According to DFT-PBEsol, Sr3PtIn3Sn2 (P-62m) (-0.5% uniaxial strain along [0001]) has a density of states within about 0.2 eV of the Fermi energy of 0.382 states/eV per atom, a strain energy Es of 0.150 meV/atom and a σ_uniaxial (tensile > 0) of -0.381 GPa.
At the MS-B86bl level, GeWSSe3 (Pm) (on the lattice of SnWSSe3) shows a density of states within about 0.2 eV of the Fermi energy of 0.203 states/eV per atom.
At the r²SCAN+rVV10 level, NiPd4Ru4 (I4/mmm) (+2% [001] uniaxial strain) shows a density of states within about 0.2 eV of the Fermi energy of 1.448 states/eV per atom.
At the HSE03 level, AuMgRuTa (F-43m) shows a density of states within about 0.2 eV of the Fermi energy of 0.589 states/eV per atom and an average Fermi velocity of 4.637 10⁵ m/s.
At the DFT-PBEsol level, Ba3Zn2Pb2Ge2 (Cm) shows a density of states within about 0.2 eV of the Fermi energy of 0.254 states/eV per atom, an isotropic shear modulus μ (Hill approximation) of 26.57 GPa, a Hill Young's modulus EH of 65.25 GPa, a Hill-averaged Poisson ratio of 0.228, a polycrystalline longitudinal elastic wave velocity vl of 3.333 km/s and a transverse wave speed cT in a polycrystalline solid of 1.979 km/s.
According to vdW-DF-C09, NbPt3Ta (P4mm) has a density of states within about 0.2 eV of the Fermi energy of 0.567 states/eV per atom.
At the hybrid DFT (HSE06) level, B4N3Sb (Amm2) (lattice fixed to that of B4N3As) shows a density of states within about 0.2 eV of the Fermi energy of 0.067 states/eV per atom.
According to r²SCAN+rVV10, HfNbSe2Te2 (C2/m) (+1% biaxial strain parallel to (100), zero out-of-plane strain) has a density of states within about 0.2 eV of the Fermi energy of 0.483 states/eV per atom, a strain energy Es of 1.815 meV/atom and a mean in-plane normal stress in the tension-positive convention of 1.196 GPa.
According to DFT (r2SCAN), Mo2CdC (R3m) (on the lattice of Mo2GaC) has a density of states within about 0.2 eV of the Fermi energy of 0.640 states/eV per atom and an average Fermi velocity of 3.546 10⁵ m/s.
According to OFR2, Fe2Si (P-3m1) has a density of states within about 0.2 eV of the Fermi energy of 0.473 states/eV per atom, a spin polarisation in the vicinity of the Fermi level of 76.00 % and a maximum atom-resolved spin moment of 2.576 Bohr magnetons.
According to TPSS, rutile-type O2Ru (shear strain of +1.5% between the [110] and [001] directions) has a density of states within about 0.2 eV of the Fermi energy of 0.535 states/eV per atom.
According to DFT-PBEsol, B4NbTa2 (Immm) has a density of states within about 0.2 eV of the Fermi energy of 0.274 states/eV per atom.
According to DFT (r2SCAN), Ge2Hf2Zr (P4/mbm) has a density of states within about 0.2 eV of the Fermi energy of 0.668 states/eV per atom, an isotropic shear modulus μ (Hill approximation) of 89.76 GPa, a Hill Young's modulus EH of 221.0 GPa, an elastic constant C11 of 276.2 GPa, an elastic constant C12 of 61.22 GPa and an elastic constant C13 of 89.29 GPa.
At the WC level, Lu2O (P-3m1) shows a density of states within about 0.2 eV of the Fermi energy of 1.004 states/eV per atom and an average Fermi velocity of 3.047 10⁵ m/s.
At the HSEsol+SOC level, NbPd6Ta (P-6m2) (+1% equibiaxial strain in (11-20)) shows a density of states within about 0.2 eV of the Fermi energy of 0.384 states/eV per atom.
According to DFT-PBEsol, ErMoN2 (R-3m) (remark: not the ground state) has a density of states within about 0.2 eV of the Fermi energy of 2.713 states/eV per atom, an average Fermi velocity of 0.652 10⁵ m/s, a spin polarisation in the vicinity of the Fermi level of -89.53 % and a maximum atom-resolved spin moment of 2.494 Bohr magnetons.
At the SCAN+rVV10 level, Cu4Ge3Sr (P4/mmm) (lattice fixed to that of SrAg4Ge3) shows a density of states within about 0.2 eV of the Fermi energy of 0.448 states/eV per atom.
According to vdW-DF-cx, CoNiCu (I4mm) has a density of states within about 0.2 eV of the Fermi energy of 0.927 states/eV per atom, an average Fermi velocity of 3.109 10⁵ m/s, a spin polarisation in the vicinity of the Fermi level of -62.96 % and a maximum atom-resolved spin moment of 1.595 Bohr magnetons.
At the DFT (LDA) level, WAl8 (I4/mmm) shows a density of states within about 0.2 eV of the Fermi energy of 0.492 states/eV per atom.
At the HSEsol level, Al2Co3Ni (Cm) (+1.6% biaxial strain parallel to (100), zero out-of-plane strain) shows a density of states within about 0.2 eV of the Fermi energy of 0.255 states/eV per atom, a spin polarisation in the vicinity of the Fermi level of -15.01 % and a maximum atom-resolved spin moment of 1.813 Bohr magnetons.
At the DFT (r2SCAN) level, BaSn (R-3m) (remark: doubtful) shows a density of states within about 0.2 eV of the Fermi energy of 0.706 states/eV per atom, an average Fermi velocity of 6.129 10⁵ m/s and an E − E(P63/mmc) of 223.9 meV/atom.
At the DFT (r2SCAN) level, BiPb2Se6Ti (R-3) (-1% equibiaxial strain in (0001)) shows a density of states within about 0.2 eV of the Fermi energy of 0.489 states/eV per atom, a strain energy Es of 0.819 meV/atom and a mean in-plane normal stress in the tension-positive convention of -0.467 GPa.
At the OFR2 level, CdSSeSn (Pmm2) shows a density of states within about 0.2 eV of the Fermi energy of 0.218 states/eV per atom.
According to AM05, AgCu2In2Pd3 (R3m) has a density of states within about 0.2 eV of the Fermi energy of 0.369 states/eV per atom.
According to WC, B4Nb3 (Immm) has a density of states within about 0.2 eV of the Fermi energy of 0.295 states/eV per atom.
According to DFT-PBEsol, Ag4FeSc5 (P4/mmm) has a density of states within about 0.2 eV of the Fermi energy of 0.860 states/eV per atom.
According to DFT (r2SCAN), Co7Cu (Fm-3m) has a density of states within about 0.2 eV of the Fermi energy of 0.890 states/eV per atom, a spin polarisation in the vicinity of the Fermi level of -68.80 %, an elastic constant C11 of 199.2 GPa, an elastic constant C12 of 203.1 GPa, an elastic constant C44 of 143.4 GPa and a maximum atom-resolved spin moment of 1.892 Bohr magnetons.
At the vdW-DF3-opt2 level, HfN2Ti3 (P4mm) shows a density of states within about 0.2 eV of the Fermi energy of 0.526 states/eV per atom.
According to TPSS, Cu2F6Li (P321) has a density of states within about 0.2 eV of the Fermi energy of 0.251 states/eV per atom, a spin polarisation in the vicinity of the Fermi level of -99.49 % and a maximum atom-resolved spin moment of 0.980 Bohr magnetons.
At the BEEF-vdW level, Au2CdGeTe4 (Amm2) shows a density of states within about 0.2 eV of the Fermi energy of 0.515 states/eV per atom.
At the rMS-RPBEl level, MnAuAg (I4mm) shows a density of states within about 0.2 eV of the Fermi energy of 0.316 states/eV per atom, an average Fermi velocity of 8.108 10⁵ m/s, a spin polarisation in the vicinity of the Fermi level of -10.27 % and a maximum atom-resolved spin moment of 4.022 Bohr magnetons.
According to DFT (LDA), ZrTiSSe3 (Pm) (+1.5% uniaxial strain along [001]) has a density of states within about 0.2 eV of the Fermi energy of 0.158 states/eV per atom.